diamond cubic Si (Fd3̄m), Mo_Si defect, charge -1, spin 1/2, about D2d symmetry, nucleus: Si with 4 Si at 2.35 to 2.36 Å, 3.87 Å from the atom with the most spin, mean of 4 alike | r2SCAN on HSE06 geometries | ∫(ρ↑ − ρ↓) dV over the atom's Voronoi cell: 0.018 electrons
near-interface Si vacancy in SiO₂/Si(110), 8.6 Å into the Si from interface 1, at a site bonded to 4 Si | HISS (remark: one site in one model; the same calculation in HSE06 missed its lab check) | disproportionation energy U_eff for 2 D^q → D^(q+1) + D^(q−1), q = +1: 0.37 eV | disproportionation energy U_eff for 2 D^q → D^(q+1) + D^(q−1), q = 0: 0.58 eV | disproportionation energy U_eff for 2 D^q → D^(q+1) + D^(q−1), q = -1: 0.31 eV
(010) YF₃, reaction Y* + 3 F* + 2 Ga(NMe2)3(g) → Y vacancy + YF(NMe2)2(g) + 2 GaF(NMe2)2(g) at a top Y atom (originally bonded to 8 F), 1.66 nm² cell | HSE06-D3(BJ)//r2SCAN+rVV10 (remark: r2SCAN+rVV10 missed its lab check on which materials etch) | energy change of the overall reaction per etched atom: 7.33 eV
layered hexagonal (held flat) AlN with Sc on 41.7% of the cation sites, with the dopants filling whole columns along c, stress-free, Al28Sc20N48 cell | HSE06 on r2SCAN+rVV10 geometries (remark: not checked against measurements) | total energy difference with respect to the wurtzite phase: 70.0 meV per formula unit
gaseous Ge(GeH3)Cl3⁻, doublet, anion of: trichloro(germyl)germane | ωB97X-D3(BJ) | largest Cl-Ge-Ge angle (at the central atom): 101 degrees
gaseous Se(NH2)(NEtMe), name: amido(ethylmethylamido)selenium | r2SCAN-D4//ωB97X-D3(BJ) (remark: not checked against measurements; the ion is at best metastable) | adiabatic IP: 7.05 eV | adiabatic EA with the anion optimized to a complex of weakly interacting fragments: 0.16 eV | vertical electron detachment energy of the weakly bound anionic fragment complex: 2.12 eV
Si₂ on the Si-terminated (101̄2) surface of TaSi₂ | r2SCAN+rVV10//rev-vdW-DF2 (remark: the same calculation in rev-vdW-DF2 missed its lab check; the surface itself rearranges) | ΔEf [SiH₄(g)/H₂(g) reference]: -0.91 eV
4H-SiC (P63mc), F on C's site, 4H polytype, charge 0, spin 1/2, on the quasi-cubic site of C, about Cs symmetry, nucleus: Si with 3 C at 1.83 to 1.85 Å, with the most spin | r2SCAN on HSE06 geometries (remark: the isotropic part lacks core polarization) | ²⁹Si isotropic hyperfine coupling constant: -143 MHz | ²⁹Si dipolar hyperfine coupling T (A∥ = a_iso + 2T): -53.0 MHz
rutile TiO₂ supercell (16 formula units) containing 1 oxygen vacancy and 2 Al substituting for Ti, lowest arrangement found, (110) film at +2% biaxial strain, space group Cm, the ideal rutile cell's axes a ≤ b | r2SCAN+rVV10 (remark: this method missed its lab check; the rutile cell can't hold a distortion that may lower it; for one orientation of the dopants; the cell is polar, so this may be a frozen ferroelectric's response; r2SCAN+rVV10 missed a lab check of how strain shifts anatase's soft mode; undoped rutile TiO2 comes out much too soft) | wavenumber of the soft transverse optical phonon polarised along a: 48 1/cm | frequency of the b-polarised soft phonon: 48 1/cm | soft TO mode frequency for E ∥ c: 66 1/cm | fraction of the a-axis ionic permittivity due to the soft mode: 0.67 | Δε_soft/ε_ion along b: 0.67 | soft-mode dielectric strength normalised to the sum over all polar phonons (E ∥ c): 0.56
clean TiN(100), Cl atom (bonded to Mo) of intact adsorbed MoCl5, coverage 0.86 per nm² | r2SCAN ΔSCF on r2SCAN+rVV10 geometries (remark: not checked against measurements; may be in another magnetic state; a charge-transfer final state, so the main line may lie higher) | Cl 2p3/2 core-level shift (CLS) from Cl bound to H in gas-phase HCl after conversion to the vacuum scale by adding the adsorbate-free surface's work function: -7.77 eV | final-state contribution to the Cl 2p3/2 core-level shift relative to Cl bonded to H in gas-phase HCl, with the work function of the adsorbate-free surface added: -4.36 eV
clean Mo(110) surface, reaction PhCOOH → C7H5O2* + H* (by O-H scission; PhCOOH = benzoic acid), 1.12 nm² cell, gas at 10 Pa | transition-state theory on optB88-vdW//r2SCAN+rVV10 (remark: r2SCAN+rVV10 missed its lab check on sticking probabilities) | log10(r_net / s⁻¹) per site at 150 °C, competing reactions neglected: 4.4 | log10(r_net / s⁻¹) per site at 250 °C, competing reactions neglected: 4.3 | log10(r_net / s⁻¹) per site at 350 °C, competing reactions neglected: 4.3 | log10(r_net / s⁻¹) per site at 450 °C, competing reactions neglected: 4.2
Ta(NH₃)Br₃* → Ta(NH₃)Br₂* + Br* on the N-terminated ε-TaN(101̄1) surface | harmonic transition-state theory on RPBE//rev-vdW-DF2 | log10 k_fwd (s⁻¹) at 200 °C: 12.1 | log10 k_fwd (s⁻¹) at 300 °C: 12.3 | log10 k_fwd (s⁻¹) at 400 °C: 12.4 | log10 kb (s⁻¹ per site, unit coverages) at 300 °C: 6.3
SiO2 on the polar faces of GaN, Ga atom (bonded to 1 H at 1.78 Å and 4 N at 1.98 to 2.02 Å; bonded to the added H; 4.0 Å into the GaN from the interface at the N face (000-1) of GaN) at interstitial H (charge -1; 4.6 Å into the GaN from the interface at the N face (000-1) of GaN) in a stack | r2SCAN ΔSCF on HSE06 geometries (remark: atoms' shifts narrowly missed their lab check; one small model of the interface) | Ga 2p binding energy shift with respect to the same atom without the defect: -0.74 eV
Cl–Pb pair (neutral atoms, isolated), lowest electronic state found, the interaction energy over the bare nuclei's repulsion | scalar-relativistic r2SCAN (remark: not checked against measurements; lacks spin-orbit coupling, which matters here) | screening function φ(1 Å): 0.00832 | screening function φ(1.1 Å): 0.00606 | screening function φ(1.2 Å): 0.00442 | screening function φ(1.3 Å): 0.00319 | screening function φ(1.4 Å): 0.00224 | screening function φ(1.5 Å): 0.00152
methylated amorphous SiO2 (a model of SiOCH), with 2.8 Si-CH3 and 1.4 OH per nm², reaction O-H* + SiMe3(OMe) → O-SiMe3* + MeOH (SiMe3(OMe) = methoxytrimethylsilane), 1.45 nm² cell | r2SCAN+rVV10 (remark: not checked against measurements; one patch of a glass that a learned potential made; the slab may have a lower form) | E(adsorbed products) − E(separated reactants): -0.89 eV | ΔE, separated reactants → separated products: -0.43 eV | energy required to desorb the gaseous product: 0.46 eV
non-crystalline InGaZnO₄, O atom (bonded to 1 In and 2 Zn; to 1 In and 3 Zn without the defect; 3.75 Å from the defect) at an O vacancy holding one H (charge +1; as H on metal; the missing O was bonded to 1 Ga and 2 Zn; nearest metals Zn at 1.9 Å, Zn at 2.1 Å, Ga at 2.1 Å, Zn at 2.8 Å and In at 3.3 Å) | HSE06 on r2SCAN geometries (remark: such values missed their lab check; a learned potential made the glass; includes a lasting rearrangement of the glass) | ¹⁷O quadrupole coupling constant (C_Q): 4.76 MHz
clean Ru(0001) surface, reaction MoCl5 → MoCl5* (between the inhibitors) at a full inhibitor layer of acetylacetone (enol) (bound by Hacac → C5H7O2* + ½ H2; 2.5 per nm²), 1.57 nm² cell | rev-vdW-DF2//r2SCAN+rVV10 (remark: not checked against measurements; its electronic state is in doubt; the inhibitors move aside, over an unknown barrier) | E(adsorbed products) − E(separated reactants): -3.10 eV
HNMe2 adsorbed on bare monoclinic HfO2(001), coverage 0.95 per nm², intact | r2SCAN+rVV10 (remark: the surface is metastable, as it has a lower form) | shortest bond length between an N atom of the adsorbate and an Hf atom of the surface: 2.33 angstrom | largest change in d(C–N) from the free to the adsorbed molecule: 0.029 angstrom
gas-phase dissociative electron attachment e⁻ + Mo(tBu)F5 → MoF5 + tBu⁻ | r2SCAN-D4//ωB97X-D3(BJ) (remark: not checked against measurements) | thermodynamic threshold (T = 0 K): 1.33 eV
reaction CH₃CC* + O* → CH₂CC* + OH* on the Co(0001) surface | r2SCAN+rVV10//rev-vdW-DF2 (remark: the same calculation in rev-vdW-DF2 missed its lab check) | activation barrier from reactants adsorbed at infinite separation: 1.37 eV
SiH2(NHtBu)2 adsorbed on bare C54-TiSi2(001), coverage 0.64 per nm², intact | r2SCAN+rVV10 (remark: not checked against measurements; the thin slab distorts; the surface is metastable, as it has a lower form; at best metastable, as a reacted form is lower in r2SCAN+rVV10) | ΔE_ads (negative means binding): -1.60 eV
clean Rh(111) surface, Al atom (bonded to 2 Cl and C, and to 3 Rh of the surface) of intact adsorbed AlMeCl2, coverage 1.01 per nm² | RPBE ΔSCF on r2SCAN+rVV10 geometries (remark: not checked against measurements) | core-level Al 2p3/2 binding-energy shift (relative to Al bonded to C and 2 Cl in gaseous AlMeCl2, after adding the adsorbate-free surface's work function): -3.00 eV
a-MoO₃ with 4.1 OH/nm² (Mo native oxide model), reaction O-H* + MoCl5 → O-MoCl4* + HCl at a full inhibitor layer of ethanol (bound by EtOH + OH* → C2H5O* + H2O; 3.4 per nm²), less one molecule per cell,, 1.46 nm² cell | rev-vdW-DF2//r2SCAN+rVV10 (remark: not checked against measurements; one patch of a glass that a learned potential made; the separated products may be too high) | ΔE, separated reactants → separated products: -0.64 eV
HfZrO4 (Cmmm), P on Hf's site | r2SCAN with HSE06 band edges (remark: the host's gap may be too narrow; this method missed its lab check) | (+/-) transition level above the valence band: 3.39 eV | (+/-) transition level below the conduction band: 1.91 eV
borophosphosilicate glass (BPSG) with 3 B and 2 P atoms per 14 Si atoms (Si₂₈B₆P₄O₇₅ cell), reaction B-O + HF → B-F + H-O of one molecule with one B-O bond, at one 1.35 Å bond picked for a low product, with the attacked B bonded to 3 O, and the leaving O to 1 B and 1 Si at an angle of 134° to the bond, in the product | r2SCAN+rVV10 (remark: the glass is a bond-switching model; the attacked bond doesn't fully break) | distance between the attacked B and the leaving O: 1.60 angstrom | distance between the attacked B and the F of the molecule: 1.39 angstrom | d(F_molecule–H_transferred): 3.21 angstrom | interatomic distance between the departing O and the migrating H: 1.05 angstrom
a-SiN:H ([H] = 20 at.%, cell composition Si₄₄N₆₂H₂₆), one Ar atom, at one cell's lowest site, centred 3.26 Å from the nearest atom of the undisturbed glass, closest contact Ar to H 3.26 Å | r2SCAN on r2SCAN+rVV10 geometries (remark: not checked against measurements; the glass is a bond-switching model) | E_sol (vs. free gas, < 0 if bound): -0.10 eV
clean AlN(101̄0) surface, etch step *AlBr + HBr(g) → *AlBr-Br + H (on 1 N) (HBr splitting its H-Br bond; once the site has reacted with 1 HBr), 0.93 nm² cell | HSE06-D3(BJ)//r2SCAN+rVV10 | theoretical gap between the highest occupied and lowest unoccupied levels of the thin slab before reaction, including surface states: 3.73 eV | highest occupied orbital energy of the initial slab on the absolute vacuum scale: -6.75 eV | vacuum-referenced lowest unoccupied eigenvalue of the slab prior to the step: -3.02 eV
Al–I pair (neutral atoms, isolated), lowest electronic state found, the interaction energy over the bare nuclei's repulsion | scalar-relativistic r2SCAN (remark: not checked against measurements) | screening function φ(2 Å): -0.000270 | screening function φ(2.2 Å): -0.000701
gas-phase ion-pair formation e⁻ + LuMe3 → LuMe2⁺ + CH3⁻ + e⁻ | r2SCAN-D4//ωB97X-D3(BJ) (remark: not checked against measurements) | thermodynamic threshold (T = 0 K): 8.72 eV
wurtzite Al0.75Sc0.25N with Y on 8.33% of the cation sites, (0001) film at +2% biaxial strain, one quasi-random Al32Sc12Y4N48 cell, uniform polarization reversal through the layered hexagonal structure | r2SCAN+rVV10 | volume per cation site (TS): 21.72 Å³ | (c/a)_TS: 1.335 | theoretical bandgap (at the transition state): 1.84 eV
F_O defect in a-In-Ga-Zn-O with a cation ratio of In:Ga:Zn = 1:3:2, at an O site originally bonded to Ga at 1.87 Å, In at 2.07 Å, In at 2.07 Å, Fermi level at the conduction band minimum, against ½F2 and ½O2 | r2SCAN (remark: a learned potential made the glass; not checked against measurements; one site in one model) | defect formation energy, q = +1: -0.83 eV
gas-phase dissociative ionization e⁻ + ZrCp(OH) → Zr(OH)⁺ + Cp + 2 e⁻ | B2GP-PLYP-D3(BJ)//ωB97X-D3(BJ) (remark: not checked against measurements) | thermodynamic threshold (T = 0 K): 10.88 eV